First-principles data

r2SCAN meta-GGA run on InTa₆Cl₁₈ (indium tantalum chloride) [R3̄, no. 148] finished: d_NN(Ta–Cl) = 2.43 Å, d_NN(In–Cl) = 2.56 Å
r2SCAN meta-GGA run on Na₂CdPaS₄ (sodium cadmium protactinium sulfide) [P2/m, no. 10] finished: d_NN(Pa–S) = 2.73 Å, d_NN(Cd–S) = 2.74 Å, d_NN(Na–S) = 2.84 Å
r2SCAN meta-GGA run on Ba6Rh2Pd [P-31m] finished: d_NN(Ba–Rh) = 3.07 Å, d_NN(Ba–Pd) = 3.27 Å
r2SCAN meta-GGA run on MgGa2V3O8 [C2] finished: d_NN(Ga–O) = 1.84 Å, d_NN(V–O) = 2.01 Å, d_NN(Mg–O) = 2.04 Å
r2SCAN+rVV10 run on VOIBr2 [P-1] finished: d_NN(V–O) = 1.60 Å, d_NN(V–Br) = 2.33 Å, d_NN(V–I) = 2.79 Å
r2SCAN+rVV10 run on Cs3AuCl [P21/m] finished: d_NN(Cs–Cl) = 3.45 Å, d_NN(Cs–Au) = 3.54 Å
r2SCAN+rVV10 run on La₆ReCl₁₀ (lanthanum rhenium chloride) [P1, no. 1] finished: d_NN(La–Re) = 2.56 Å, d_NN(La–Cl) = 2.86 Å
r2SCAN+rVV10 run on Ge1 Na2 Pa1 Te4 [P2/m, no. 10] finished: d_NN(Ge–Te) = 3.02 Å, d_NN(Pa–Te) = 3.05 Å, d_NN(Na–Te) = 3.20 Å
r2SCAN+rVV10 run on C₁₂H₁₄IN₆O₂S [P1̄, no. 2] finished: d_NN(H–N) = 1.02 Å, d_NN(C–H) = 1.08 Å, d_NN(C–N) = 1.33 Å, NN C–C separation = 1.38 Å, d_NN(O–S) = 1.45 Å, d_NN(H–I) = 2.56 Å
r2SCAN+U+rVV10 run on K2Hg2NiBr8 [C2/m] finished: d_NN(Hg–Br) = 2.47 Å, d_NN(Ni–Br) = 2.49 Å, d_NN(K–Br) = 3.28 Å
r2SCAN meta-GGA run on C2 Sb1 Y4 [Cmcm, no. 63] finished: d_NN(Y–C) = 2.42 Å, d_NN(Y–Sb) = 3.03 Å
r2SCAN+U run on K3MnF6 [P21/c] finished: d_NN(Mn–F) = 1.86 Å, d_NN(K–F) = 2.53 Å
r2SCAN+U+rVV10 run on K2EuCuCl6 [P-1] finished: d_NN(Cu–Cl) = 2.37 Å, d_NN(Eu–Cl) = 2.72 Å, d_NN(K–Cl) = 3.18 Å
r2SCAN+U run on Na₅Ni₆O₁₂ (sodium nickel oxide) [P1, no. 1] finished: d_NN(Ni–O) = 1.87 Å, d_NN(Na–O) = 2.25 Å
r2SCAN meta-GGA run on ordered Hf₂.₅Ti₀.₅Fe₂ [P4/mmm, no. 123] finished: d_NN(Hf–Fe) = 2.70 Å, d_NN(Hf–Ti) = 3.00 Å
r2SCAN+rVV10 run on Mn3VSe4 [Cmm2] finished: d_NN(V–Se) = 2.47 Å, d_NN(Mn–Se) = 2.49 Å
r2SCAN+rVV10 run on K3 Np1 Sb3 Se8 [R3̄m, no. 166] finished: d_NN(Np–Se) = 2.83 Å, d_NN(Sb–Se) = 2.88 Å, d_NN(K–Se) = 3.28 Å
r2SCAN+rVV10 run on Cs₅Re₂N₆ (cesium rhenium nitride) [C2/c, no. 15] finished: d_NN(Re–N) = 1.77 Å, d_NN(Cs–N) = 3.03 Å
r2SCAN+rVV10 run on Ba4 P1 S2 [Cmcm, no. 63] finished: d_NN(Ba–S) = 3.09 Å, d_NN(Ba–P) = 3.25 Å
r2SCAN meta-GGA run on C12 Fe8 La20 Te7 [Fm3̄m, no. 225] finished: d_NN(Fe–C) = 1.97 Å, d_NN(La–C) = 2.52 Å, d_NN(La–Te) = 3.41 Å
r2SCAN meta-GGA run on Cu₂GaRuO₄ (copper gallium ruthenium oxide) [P3̄m1, no. 164] finished: d_NN(Cu–O) = 1.83 Å, d_NN(Ga–O) = 1.99 Å, d_NN(Ru–O) = 2.05 Å
r2SCAN meta-GGA run on Ba₆Sn₂P (barium tin phosphide) [P2₁/c, no. 14] finished: d_NN(Ba–P) = 3.08 Å, d_NN(Ba–Sn) = 3.51 Å
r2SCAN meta-GGA run on Sc-Mn-Co compound Sc₃MnCo₂ [P4/mmm, no. 123] finished: d_NN(Sc–Co) = 2.68 Å, d_NN(Sc–Mn) = 2.98 Å
r2SCAN meta-GGA run on Ca6 F3 N2 O1 [C2/m, no. 12] finished: d_NN(Ca–F) = 2.33 Å, d_NN(Ca–O) = 2.38 Å, d_NN(Ca–N) = 2.39 Å
r2SCAN+rVV10 run on Ba-Ir-Pd compound Ba₄IrPd [C2/c, no. 15] finished: d_NN(Ba–Ir) = 2.86 Å, d_NN(Ba–Pd) = 3.07 Å
r2SCAN meta-GGA run on Np3O8 [Cmmm] finished: d_NN(Np–O) = 2.05 Å
r2SCAN+rVV10 run on CaBiF₆ (calcium bismuth fluoride) [C2/m, no. 12] finished: d_NN(Bi–F) = 2.12 Å, d_NN(Ca–F) = 2.20 Å
r2SCAN+U run on HgCrF6 [P-1] finished: d_NN(Cr–F) = 1.80 Å, d_NN(Hg–F) = 2.18 Å
r2SCAN+rVV10 run on Tl₂MgPaSe₄ (thallium magnesium protactinium selenide) [P2/m, no. 10] finished: d_NN(Mg–Se) = 2.80 Å, d_NN(Pa–Se) = 2.83 Å, d_NN(Tl–Se) = 3.26 Å
r2SCAN+rVV10 run on Rb₃Ce₃USe₈ (rubidium cerium uranium selenide) [R3̄m, no. 166] finished: d_NN(U–Se) = 2.87 Å, d_NN(Ce–Se) = 2.98 Å, d_NN(Rb–Se) = 3.45 Å
r2SCAN+rVV10 run on RbK₂U₂S₇ (rubidium potassium uranium sulfide) [Cmcm, no. 63] finished: d_NN(U–S) = 2.43 Å, d_NN(K–S) = 3.14 Å, d_NN(Rb–S) = 3.61 Å
r2SCAN+rVV10 run on Br3 Cl4 Cs8 [C2/m, no. 12] finished: d_NN(Cs–Cl) = 3.48 Å, d_NN(Cs–Br) = 3.54 Å